Computed values

At the r2SCAN level, an O atom (bonded to 1 In, 1 Ga and 1 Zn; 3.38 Å from the defect) at interstitial H (charge -1; as a hydroxyl; nearest metals Ga at 2.4 Å, Zn at 2.5 Å, Zn at 2.9 Å, Zn at 2.9 Å and Ga at 3.1 Å) in amorphous InGaZnO4 (cooled at 3 K/ps) (remark: such values missed their lab check; a learned potential made the glass; metals trap two of the electrons, and in HSE06 such forms are almost never as stable as charge +1) shows a nuclear quadrupole coupling constant C_Q of ¹⁷O of 4.55 MHz and an electric-field-gradient (EFG) asymmetry η of 0.39.

According to transition-state theory on r2SCAN+rVV10, the reaction O-HfI3* + NH3 → O-HfI2(NH2)* + HI (co-reactant's ligand exchange; following O-H* + HfI4 → O-HfI3* + HI; the grafted Hf is bonded to one O and one OH of the surface) on α-cristobalite SiO2(101) with 4.9 single silanols per nm² (1.63 nm² cell) (remark: this method missed its lab check on barriers; a lower path may exist; the products lie above the transition state) has a log10 of the reaction rate per free site in s⁻¹ from the gas at 1 Torr and 300 °C of -1.9, a log10 of the reaction rate per free site in s⁻¹ from the gas at 1 Torr and 400 °C of -1.4, a log10 k_ads→TS (k in s⁻¹) at 100 °C of -7.9, a log10 k_ads→TS (k in s⁻¹) at 200 °C of -3.6, a log10 k_ads→TS (k in s⁻¹) at 300 °C of -0.7 and a log10 k_ads→TS (k in s⁻¹) at 400 °C of 1.3.

According to rev-vdW-DF2, the reaction Ru(cymene)(chd)* + O* → Ru(cyclo[CH2CHCHCHCHCH])(cymene)* + OH* on Ru(10-11) (chd: 1,3-cyclohexadiene, cymene: p-cymene) (remark: this method missed its lab check) has an Ea relative to separately adsorbed reactants of 1.86 eV.

According to r2SCAN, a vacancy of O in monoclinic HfO2 [P21/c] (charge +2, on the O site with 3 Hf at 2.04 to 2.14 Å) has a q_Bader(O) for one atom 3.0 Å from the defect center of -1.36 e, a q_Bader(O) for one atom 3.3 Å from the defect center of -1.35 e, a q_Bader(Hf) for one atom 3.6 Å from the defect center of 2.65 e, an average Bader charge of 2 O atoms 3.6 Å from the defect center of -1.35 e, a q_Bader(O) for one atom 4.1 Å from the defect center of -1.32 e and a q_Bader(O) for one atom 4.2 Å from the defect center of -1.33 e.

According to rev-vdW-DF2, C2H5 adspecies on the Si termination of tetragonal WSi2(112) has a sum of net atomic Bader charges over the adsorbate of -0.61 e, a ΔΦ (after minus before adsorption) at one adsorbate per 1.24 nm² of -0.22 eV and an upper end of the adsorbate's harmonic vibrational spectrum of 2997 1/cm.

At the r2SCAN+rVV10 level, the band of the rock of CH3 bonded to Si (mixed with the antisymmetric Si-C stretch of CH3 bonded to Si; the 2nd highest in wavenumber of 3 such; 2 modes per cell) at the reacting site after the step Si-H* + SiMe3(NMe2) → Si-SiMe3* + HNMe2 on (111) face of silicon with one hydrogen atom chemisorbed on each outermost atom (1.2 nm² cell) (remark: not checked against measurements; this method's intensities are noisy on Si and Ge, and weak ones by twofold or more; the product may have lower forms) shows an IR intensity per cell with the field normal to the surface of 0.1 km/mol.